Relaxed structures from a DFT study of As on Ge's site at the 90° Shockley partial in Ge (Fd-3m)

They can include metastable forms and reference structures, such as a clean host or a free molecule. Learned potentials proposed many of the starting structures, and made any amorphous part.

The defect in the dipole's cell (AsGe575, charge +1), relaxed in r2SCAN:
576
Lattice="19.6666 -19.7399 -0.006 21.9507 19.7399 -0.0039 0 0 16.0607" pbc="T T T"
Ge 24.105 -13.558 0.04
Ge 19.499 -12.734 0.038
Ge 26.372 -12.69 0.028
Ge 12.456 -10.279 0.036
Ge 19.464 -10.273 -0.007
Ge 14.796 -9.447 0
Ge 32.079 6.051 0.045
Ge 27.414 9.46 -0.002
Ge 29.753 10.292 0.033
Ge 15.838 12.705 0.033
Ge 22.713 12.746 0.04
Ge 18.106 13.569 0.041
Ge 25.024 13.569 0.05
Ge 21.938 -16.854 0.103
Ge 17.293 -16.016 0.095
Ge 17.187 -13.555 0.05
Ge 7.8 -6.944 0.058
Ge 10.132 -6.04 0.051
Ge 10.119 -3.517 0.073
Ge 33.152 -3.007 0.121
Ge 5.275 -2.868 0.117
Ge 36.936 2.883 0.11
Ge 9.039 3.028 0.116
Ge 32.09 3.526 0.066
Ge 4.54 3.729 0.102
Ge 34.41 6.956 0.052
Ge 17.999 16.02 0.102
Ge 24.919 16.03 0.097
Ge 20.271 16.869 0.103
Ge 39.629 -0.41 0.197
Ge 2.585 0.425 0.205
Ge 4.94 -0.408 0.271
Ge 37.276 0.424 0.27
Ge 9.485 0.65 0.55
Ge 32.717 -0.629 0.555
Ge 30.341 -0.655 1.492
Ge 11.861 0.666 1.491
Ge 16.447 -0.414 1.762
Ge 23.398 -0.403 1.82
Ge 18.807 0.415 1.824
Ge 25.758 0.428 1.759
Ge 29.774 -10.228 1.934
Ge 32.088 -7.096 1.933
Ge 25.227 -6.989 1.937
Ge 20.666 -6.16 1.94
Ge 27.527 -6.184 1.915
Ge 20.777 -3.698 1.896
Ge 27.585 -3.745 1.874
Ge 13.73 -3.628 1.898
Ge 29.896 -3.035 1.864
Ge 16.134 -2.863 1.891
Ge 23.111 -2.855 1.883
Ge 19.098 2.868 1.886
Ge 26.074 2.877 1.886
Ge 12.306 3.048 1.862
Ge 28.476 3.642 1.893
Ge 21.431 3.711 1.896
Ge 14.619 3.753 1.875
Ge 14.678 6.192 1.917
Ge 21.542 6.173 1.94
Ge 16.977 6.999 1.938
Ge 10.12 7.098 1.935
Ge 12.431 10.231 1.94
Ge 22.957 -12.73 2.041
Ge 15.973 -10.269 2.012
Ge 22.917 -10.275 1.993
Ge 18.303 -9.452 1.996
Ge 11.29 -9.42 2.045
Ge 25.208 -9.434 1.979
Ge 18.336 -6.987 1.951
Ge 11.304 -6.91 2.046
Ge 34.356 -6.248 2.04
Ge 13.664 -6.113 1.959
Ge 28.545 6.126 1.955
Ge 7.849 6.255 2.047
Ge 30.905 6.921 2.041
Ge 23.872 7 1.95
Ge 16.999 9.446 1.981
Ge 30.921 9.432 2.041
Ge 23.907 9.465 1.996
Ge 19.291 10.286 1.994
Ge 26.237 10.282 2.01
Ge 19.254 12.741 2.044
Ge 18.482 -16.845 2.111
Ge 20.773 -16.016 2.101
Ge 13.673 -13.581 2.069
Ge 20.664 -13.56 2.052
Ge 15.998 -12.742 2.052
Ge 6.587 -6.145 2.071
Ge 34.304 -3.817 2.106
Ge 6.505 -3.67 2.111
Ge 36.522 -2.881 2.114
Ge 8.825 -2.768 2.121
Ge 33.385 2.783 2.115
Ge 5.687 2.896 2.12
Ge 35.705 3.684 2.103
Ge 7.909 3.824 2.111
Ge 26.212 12.755 2.052
Ge 21.546 13.572 2.053
Ge 21.434 16.029 2.104
Ge 23.726 16.859 2.111
Ge 1.471 -0.417 2.206
Ge 40.741 0.431 2.199
Ge 36.162 -0.43 2.298
Ge 6.049 0.444 2.302
Ge 8.429 -0.325 2.487
Ge 33.785 0.342 2.486
Ge 12.928 -0.312 3.574
Ge 29.275 0.328 3.572
Ge 26.878 -0.413 3.741
Ge 15.326 0.425 3.744
Ge 19.927 -0.417 3.837
Ge 22.28 0.43 3.835
Ge 28.627 -9.446 3.944
Ge 28.628 -7.028 3.925
Ge 30.943 -6.325 3.925
Ge 24.115 -6.145 3.94
Ge 30.95 -3.924 3.891
Ge 17.285 -3.697 3.904
Ge 24.219 -3.687 3.896
Ge 19.646 -2.872 3.9
Ge 26.535 -2.859 3.872
Ge 12.559 -2.761 3.897
Ge 29.649 2.776 3.892
Ge 15.669 2.871 3.874
Ge 22.564 2.885 3.899
Ge 17.987 3.699 3.897
Ge 24.924 3.711 3.901
Ge 11.257 3.93 3.895
Ge 18.091 6.159 3.941
Ge 11.261 6.332 3.93
Ge 13.576 7.032 3.929
Ge 13.579 9.451 3.949
Ge 26.371 -12.69 4.043
Ge 19.464 -10.273 4.009
Ge 26.337 -10.257 3.991
Ge 14.797 -9.446 4.015
Ge 21.775 -9.445 3.995
Ge 14.826 -6.962 3.971
Ge 21.805 -6.985 3.953
Ge 17.181 -6.163 3.954
Ge 25.029 6.176 3.952
Ge 20.401 6.997 3.952
Ge 27.383 6.975 3.967
Ge 20.434 9.457 3.996
Ge 27.414 9.459 4.012
Ge 15.868 10.264 3.995
Ge 22.744 10.285 4.009
Ge 29.754 10.291 4.048
Ge 15.839 12.698 4.046
Ge 21.937 -16.854 4.117
Ge 17.293 -16.016 4.11
Ge 17.187 -13.555 4.065
Ge 24.104 -13.558 4.055
Ge 19.499 -12.734 4.053
Ge 12.457 -10.279 4.051
Ge 7.8 -6.944 4.072
Ge 10.132 -6.04 4.066
Ge 10.119 -3.517 4.088
Ge 33.165 -3.013 4.124
Ge 5.272 -2.869 4.133
Ge 36.937 2.883 4.124
Ge 9.039 3.028 4.131
Ge 32.089 3.531 4.081
Ge 4.54 3.729 4.117
Ge 32.079 6.054 4.062
Ge 34.411 6.957 4.066
Ge 22.711 12.747 4.055
Ge 18.104 13.569 4.057
Ge 25.022 13.569 4.065
Ge 18.004 16.021 4.115
Ge 24.915 16.029 4.112
Ge 20.272 16.868 4.121
Ge 39.628 -0.411 4.213
Ge 2.584 0.424 4.22
Ge 4.938 -0.408 4.286
Ge 37.275 0.424 4.279
Ge 32.721 -0.635 4.558
Ge 9.486 0.65 4.565
Ge 30.345 -0.652 5.501
Ge 11.862 0.666 5.506
Ge 16.447 -0.414 5.776
Ge 23.399 -0.402 5.836
Ge 18.807 0.416 5.838
Ge 25.758 0.428 5.773
Ge 29.774 -10.228 5.948
Ge 32.087 -7.094 5.941
Ge 27.527 -6.184 5.927
Ge 20.778 -3.698 5.913
Ge 27.585 -3.744 5.887
Ge 13.73 -3.628 5.913
Ge 29.896 -3.033 5.867
Ge 16.134 -2.863 5.905
Ge 23.112 -2.855 5.902
Ge 19.098 2.868 5.9
Ge 26.074 2.876 5.902
Ge 12.306 3.048 5.877
Ge 28.476 3.643 5.906
Ge 21.431 3.711 5.911
Ge 14.619 3.753 5.89
Ge 14.678 6.192 5.931
Ge 10.12 7.098 5.95
Ge 15.973 -10.269 6.027
Ge 22.917 -10.275 6.008
Ge 18.303 -9.452 6.011
Ge 25.208 -9.433 5.994
Ge 18.336 -6.987 5.967
Ge 25.227 -6.988 5.952
Ge 20.666 -6.16 5.956
Ge 13.664 -6.113 5.974
Ge 28.545 6.127 5.97
Ge 21.542 6.173 5.954
Ge 16.978 6.998 5.955
Ge 23.872 7 5.964
Ge 17 9.444 5.997
Ge 23.907 9.465 6.01
Ge 12.431 10.231 5.953
Ge 19.291 10.285 6.01
Ge 26.237 10.282 6.024
Ge 18.483 -16.845 6.126
Ge 20.774 -16.016 6.116
Ge 13.673 -13.581 6.084
Ge 20.664 -13.56 6.067
Ge 15.999 -12.742 6.067
Ge 22.957 -12.73 6.056
Ge 11.29 -9.42 6.06
Ge 11.305 -6.91 6.062
Ge 34.356 -6.248 6.052
Ge 6.587 -6.145 6.085
Ge 34.304 -3.817 6.117
Ge 6.505 -3.67 6.126
Ge 36.522 -2.881 6.127
Ge 8.825 -2.768 6.136
Ge 33.385 2.784 6.128
Ge 5.687 2.896 6.135
Ge 35.705 3.684 6.117
Ge 7.909 3.824 6.127
Ge 7.849 6.255 6.061
Ge 30.905 6.922 6.057
Ge 30.921 9.432 6.058
Ge 19.254 12.74 6.057
Ge 26.212 12.755 6.066
Ge 21.546 13.572 6.069
Ge 21.433 16.028 6.122
Ge 23.725 16.859 6.13
Ge 1.471 -0.417 6.222
Ge 40.741 0.431 6.213
Ge 36.164 -0.43 6.31
Ge 6.049 0.444 6.317
Ge 8.429 -0.325 6.502
Ge 33.786 0.343 6.487
Ge 12.928 -0.312 7.589
Ge 29.273 0.329 7.578
Ge 26.877 -0.412 7.756
Ge 15.326 0.425 7.759
Ge 28.627 -7.028 7.938
Ge 30.942 -6.327 7.934
Ge 30.944 -3.927 7.896
Ge 17.283 -3.697 7.919
Ge 24.223 -3.686 7.914
Ge 19.643 -2.871 7.915
Ge 26.543 -2.858 7.889
Ge 12.559 -2.761 7.912
Ge 19.926 -0.417 7.852
Ge 22.279 0.431 7.85
Ge 29.647 2.777 7.906
Ge 15.669 2.87 7.889
Ge 22.564 2.885 7.914
Ge 17.987 3.697 7.912
Ge 24.923 3.711 7.915
Ge 11.257 3.93 7.91
Ge 11.261 6.332 7.945
Ge 13.577 7.031 7.944
Ge 19.464 -10.272 8.024
Ge 26.338 -10.256 8.006
Ge 14.796 -9.447 8.03
Ge 21.776 -9.445 8.011
Ge 28.628 -9.447 7.957
Ge 14.826 -6.962 7.987
Ge 21.806 -6.984 7.968
Ge 17.18 -6.163 7.969
Ge 24.117 -6.145 7.955
Ge 18.092 6.156 7.956
Ge 25.028 6.177 7.967
Ge 20.402 6.995 7.967
Ge 27.382 6.976 7.982
Ge 13.579 9.45 7.961
Ge 20.435 9.455 8.011
Ge 27.414 9.46 8.027
Ge 15.867 10.262 8.012
Ge 22.746 10.284 8.024
Ge 21.938 -16.854 8.133
Ge 17.294 -16.016 8.125
Ge 17.187 -13.555 8.08
Ge 24.105 -13.558 8.07
Ge 19.5 -12.734 8.069
Ge 26.372 -12.69 8.057
Ge 12.456 -10.279 8.067
Ge 7.8 -6.944 8.087
Ge 10.132 -6.04 8.081
Ge 10.119 -3.517 8.103
Ge 33.151 -3.004 8.128
Ge 5.275 -2.868 8.147
Ge 36.937 2.883 8.139
Ge 9.039 3.028 8.146
Ge 32.088 3.527 8.097
Ge 4.54 3.729 8.132
Ge 32.079 6.052 8.078
Ge 34.41 6.956 8.081
Ge 29.753 10.292 8.063
Ge 15.841 12.699 8.056
Ge 22.713 12.746 8.069
Ge 18.107 13.567 8.073
Ge 25.024 13.568 8.08
Ge 17.996 16.019 8.129
Ge 24.919 16.029 8.127
Ge 20.268 16.868 8.141
Ge 39.629 -0.41 8.229
Ge 2.585 0.425 8.235
Ge 4.94 -0.408 8.301
Ge 37.276 0.424 8.29
Ge 32.716 -0.627 8.561
Ge 9.485 0.65 8.58
Ge 30.346 -0.636 9.513
Ge 11.861 0.666 9.521
Ge 16.446 -0.414 9.792
Ge 25.756 0.43 9.787
Ge 32.083 -7.102 9.949
Ge 27.531 -6.182 9.942
Ge 20.775 -3.698 9.927
Ge 27.592 -3.743 9.91
Ge 13.729 -3.628 9.928
Ge 29.907 -3.018 9.872
Ge 16.133 -2.863 9.92
Ge 23.108 -2.854 9.915
Ge 23.397 -0.402 9.851
Ge 18.806 0.415 9.853
Ge 19.098 2.867 9.916
Ge 26.072 2.878 9.917
Ge 12.306 3.047 9.892
Ge 28.474 3.644 9.92
Ge 21.431 3.711 9.926
Ge 14.62 3.752 9.905
Ge 14.679 6.191 9.946
Ge 15.972 -10.27 10.042
Ge 22.918 -10.273 10.024
Ge 29.773 -10.228 9.962
Ge 18.302 -9.453 10.026
Ge 25.21 -9.431 10.009
Ge 18.335 -6.987 9.982
Ge 25.229 -6.986 9.968
Ge 20.665 -6.16 9.97
Ge 13.664 -6.114 9.989
Ge 28.544 6.128 9.985
Ge 21.543 6.173 9.97
Ge 16.979 6.995 9.969
Ge 23.872 7 9.98
Ge 10.12 7.098 9.965
Ge 17.003 9.44 10.011
Ge 23.908 9.465 10.026
Ge 12.432 10.224 9.968
Ge 19.293 10.283 10.024
Ge 26.237 10.282 10.04
Ge 18.484 -16.844 10.141
Ge 20.775 -16.015 10.132
Ge 13.67 -13.583 10.098
Ge 20.665 -13.559 10.083
Ge 15.997 -12.744 10.082
Ge 22.958 -12.729 10.071
Ge 11.289 -9.42 10.075
Ge 11.304 -6.91 10.077
Ge 34.355 -6.275 10.076
Ge 6.588 -6.144 10.101
Ge 34.32 -3.838 10.092
Ge 6.506 -3.669 10.141
Ge 33.382 2.78 10.15
Ge 35.705 3.68 10.133
Ge 7.91 3.824 10.142
Ge 7.849 6.256 10.077
Ge 30.904 6.923 10.072
Ge 30.92 9.434 10.072
Ge 19.258 12.738 10.071
Ge 26.213 12.755 10.081
Ge 21.549 13.572 10.084
Ge 21.439 16.028 10.135
Ge 23.73 16.86 10.143
Ge 36.532 -2.874 10.156
Ge 8.826 -2.768 10.151
Ge 1.473 -0.416 10.237
Ge 40.743 0.433 10.228
Ge 5.688 2.896 10.151
Ge 36.174 -0.425 10.328
Ge 6.05 0.445 10.332
Ge 8.43 -0.325 10.517
Ge 33.797 0.33 10.489
Ge 12.928 -0.312 11.604
Ge 29.268 0.333 11.594
Ge 26.871 -0.41 11.772
Ge 15.326 0.425 11.774
Ge 30.924 -3.928 11.92
Ge 17.282 -3.698 11.934
Ge 24.217 -3.686 11.926
Ge 19.642 -2.872 11.931
Ge 26.535 -2.856 11.902
Ge 12.559 -2.761 11.928
Ge 19.925 -0.417 11.867
Ge 22.277 0.431 11.866
Ge 29.644 2.78 11.922
Ge 15.669 2.87 11.904
Ge 22.563 2.885 11.93
Ge 17.987 3.696 11.928
Ge 24.922 3.712 11.931
Ge 11.257 3.93 11.925
Ge 19.464 -10.272 12.039
Ge 26.342 -10.25 12.022
Ge 14.796 -9.447 12.045
Ge 21.775 -9.445 12.026
Ge 28.635 -9.44 11.974
Ge 14.825 -6.963 12.002
Ge 21.805 -6.984 11.983
Ge 28.633 -7.017 11.955
Ge 30.963 -6.338 11.955
Ge 17.179 -6.164 11.984
Ge 24.115 -6.145 11.97
Ge 18.092 6.155 11.972
Ge 25.028 6.177 11.982
Ge 11.261 6.331 11.961
Ge 13.577 7.03 11.959
Ge 20.402 6.995 11.983
Ge 27.382 6.976 11.998
Ge 13.579 9.449 11.978
Ge 20.436 9.455 12.027
Ge 27.414 9.46 12.043
Ge 15.87 10.254 12.026
Ge 22.746 10.284 12.039
Ge 21.939 -16.852 12.148
Ge 17.295 -16.014 12.14
Ge 17.187 -13.554 12.096
Ge 24.107 -13.555 12.085
Ge 19.5 -12.733 12.084
Ge 26.375 -12.686 12.073
Ge 12.456 -10.279 12.082
Ge 7.8 -6.944 12.103
Ge 10.132 -6.04 12.097
Ge 10.119 -3.517 12.119
Ge 32.084 3.53 12.113
Ge 4.542 3.731 12.147
Ge 32.077 6.055 12.092
Ge 34.41 6.956 12.097
Ge 29.753 10.292 12.079
Ge 15.849 12.689 12.077
Ge 22.714 12.746 12.085
Ge 18.113 13.562 12.088
Ge 25.025 13.569 12.095
Ge 18.015 16.013 12.146
Ge 24.92 16.03 12.142
As 33.177 -3.014 12.157
Ge 5.275 -2.868 12.163
Ge 39.632 -0.409 12.244
Ge 36.938 2.886 12.155
Ge 9.039 3.028 12.161
Ge 20.28 16.87 12.152
Ge 4.94 -0.408 12.316
Ge 2.586 0.426 12.251
Ge 37.28 0.429 12.311
Ge 32.7 -0.591 12.586
Ge 9.486 0.65 12.595
Ge 30.317 -0.66 13.53
Ge 11.862 0.666 13.537
Ge 16.446 -0.414 13.807
Ge 25.755 0.43 13.805
Ge 20.775 -3.699 13.942
Ge 27.585 -3.747 13.913
Ge 13.729 -3.628 13.944
Ge 29.904 -3.038 13.918
Ge 16.133 -2.863 13.936
Ge 23.107 -2.854 13.93
Ge 23.395 -0.402 13.867
Ge 18.806 0.415 13.869
Ge 19.098 2.867 13.931
Ge 26.071 2.878 13.932
Ge 12.306 3.047 13.908
Ge 28.474 3.644 13.939
Ge 21.43 3.711 13.942
Ge 14.62 3.752 13.92
Ge 22.918 -10.274 14.038
Ge 29.774 -10.228 13.98
Ge 18.302 -9.453 14.041
Ge 25.209 -9.433 14.025
Ge 32.082 -7.101 13.983
Ge 18.334 -6.987 13.997
Ge 25.227 -6.988 13.982
Ge 20.665 -6.161 13.985
Ge 27.529 -6.186 13.96
Ge 13.663 -6.114 14.005
Ge 28.544 6.128 14.001
Ge 14.679 6.191 13.963
Ge 21.542 6.173 13.985
Ge 16.979 6.995 13.985
Ge 23.872 7 13.996
Ge 10.12 7.098 13.98
Ge 17.002 9.44 14.029
Ge 23.908 9.465 14.041
Ge 12.432 10.224 13.985
Ge 19.293 10.283 14.04
Ge 20.775 -16.015 14.147
Ge 13.67 -13.584 14.114
Ge 20.665 -13.559 14.098
Ge 15.997 -12.744 14.097
Ge 22.958 -12.729 14.086
Ge 15.972 -10.27 14.057
Ge 11.289 -9.42 14.09
Ge 11.304 -6.91 14.092
Ge 34.353 -6.265 14.074
Ge 6.588 -6.144 14.116
Ge 36.536 -2.871 14.147
Ge 35.703 3.679 14.148
Ge 7.849 6.256 14.092
Ge 30.904 6.922 14.088
Ge 30.92 9.433 14.087
Ge 26.237 10.282 14.055
Ge 19.258 12.738 14.091
Ge 26.213 12.755 14.097
Ge 21.549 13.572 14.099
Ge 18.484 -16.844 14.157
Ge 34.321 -3.829 14.186
Ge 6.506 -3.669 14.156
Ge 8.826 -2.768 14.166
Ge 40.744 0.433 14.245
Ge 33.382 2.776 14.155
Ge 5.688 2.897 14.166
Ge 7.91 3.825 14.157
Ge 21.44 16.028 14.151
Ge 23.73 16.86 14.158
Ge 1.474 -0.416 14.252
Ge 36.171 -0.424 14.342
Ge 6.05 0.445 14.348
Ge 8.43 -0.325 14.532
Ge 33.791 0.328 14.54
Ge 12.928 -0.312 15.619
Ge 29.273 0.328 15.625
Ge 26.875 -0.413 15.785
Ge 15.326 0.425 15.79
Ge 30.946 -3.931 15.948
Ge 17.282 -3.697 15.95
Ge 24.221 -3.687 15.939
Ge 19.643 -2.872 15.946
Ge 26.541 -2.859 15.916
Ge 12.559 -2.761 15.943
Ge 19.925 -0.417 15.882
Ge 22.278 0.431 15.881
Ge 29.649 2.777 15.936
Ge 15.669 2.87 15.92
Ge 22.563 2.885 15.945
Ge 17.987 3.697 15.943
Ge 24.923 3.711 15.947
Ge 11.257 3.93 15.94
Ge 26.337 -10.257 16.037
Ge 21.775 -9.445 16.041
Ge 28.628 -9.448 15.99
Ge 14.826 -6.962 16.017
Ge 21.805 -6.985 15.997
Ge 28.626 -7.029 15.973
Ge 30.941 -6.331 15.977
Ge 17.179 -6.163 15.999
Ge 24.116 -6.145 15.985
Ge 18.092 6.156 15.988
Ge 25.028 6.177 15.998
Ge 11.261 6.332 15.976
Ge 13.577 7.032 15.974
Ge 20.402 6.995 15.998
Ge 27.382 6.976 16.014
Ge 13.579 9.451 15.996
Ge 20.435 9.455 16.043
Ge 15.866 10.267 16.037
Ge 22.746 10.285 16.054
